DFT results

PBEsol gives Tm2O3 in C2/m (remark: 4f moments left out) a magnetization M of 0.0 μB per atom.
r2SCAN gives Y2Ni3Si6 in Cmmm a magnetization M of 0.0 μB per atom.